Simulation summary

At the rev-vdW-DF2 level, an ordered monolayer of the carboxylic acid C7H6O2 (R-COOH → RCOO* + H*, R = phenyl, H* on a surface anion) on adsorbate-free MgO(100) (Γ = 4.55 molecules nm⁻², 2/cell) (remark: this kind of calculation missed its lab check; such tilts were far too large) shows a mean tilt of the tails from the surface normal of 11 degrees.
At the rev-vdW-DF2 level, an ordered monolayer of the sulfonic acid C6H6O3S (R-SO3H → RSO3* + H*, R = phenyl, H* on a surface anion) on bare hexagonal La2O3(0001) (3.74 molecules per nm², 2 per cell) (remark: this kind of calculation missed its lab check; such tilts were far too large; includes a rearrangement of the surface) shows a mean tilt of the tails from the surface normal of 23 degrees.
At the rev-vdW-DF2 level, an ordered monolayer of the thiol C6H5F9S (R-SH → RS* + H*, R = 1H,1H,2H,2H-perfluorohexyl, H* on a surface anion) on bare (101) surface of anatase TiO₂ (Γ = 2.07 molecules nm⁻², 2/cell) (remark: this kind of calculation missed its lab check; such tilts were far too large; protons moved, so the layer isn't quite the equation's product) shows a mean tilt of the tails from the surface normal of 66 degrees.
At the rev-vdW-DF2 level, an ordered monolayer of the thiol C7H8S (R-SH → RS* + ½ H2, R = benzyl) on clean Cu(100) single-crystal surface (Γ = 3.94 molecules nm⁻², 2/cell) (remark: this kind of calculation missed its lab check; without the metal adatoms that real thiolates bind; such tilts were far too large) shows a mean tilt of the tails from the surface normal of 55 degrees.
At the rev-vdW-DF2 level, an ordered monolayer of the phosphonic acid C12H24F3O3P (R-PO(OH)2 → RPO3H* + ½ H2, R = 12,12,12-trifluorododecyl) on adsorbate-free NiAl(110) (Γ = 3.46 molecules nm⁻², 2/cell) (remark: this kind of calculation missed its lab check; such tilts were far too large) shows a mean tilt of the tails from the surface normal of 49.5 degrees.
At the rev-vdW-DF2 level, an ordered monolayer of the sulfonic acid C6H6O3S (R-SO3H → RSO3* + H*, R = phenyl, H* on a surface anion) on alpha-phase Al₂O₃ with a clean exposed (1-102) plane (Γ = 4.11 molecules nm⁻², 2/cell) (remark: this kind of calculation missed its lab check; such tilts were far too large) shows a mean tilt of the tails from the surface normal of 38 degrees.
According to rev-vdW-DF2, an ordered monolayer of the alcohol C12H26O (R-OH → RO* + H*, R = dodecyl, H* on a surface anion) on bare tetragonal SrTiO3(001), SrO-ended (Γ = 4.95 molecules nm⁻², 3/cell) (remark: this kind of calculation missed its lab check; such tilts were far too large) has a mean tilt of the tails from the surface normal of 31.7 degrees.
At the rev-vdW-DF2 level, an ordered monolayer of the phosphonic acid C12H27O3P (R-PO(OH)2 → RPO3H* + ½ H2, R = dodecyl) on clean Ru(0001) single-crystal surface (Γ = 4.54 molecules nm⁻², 2/cell) (remark: this kind of calculation missed its lab check; such tilts were far too large) shows a mean tilt of the tails from the surface normal of 41 degrees.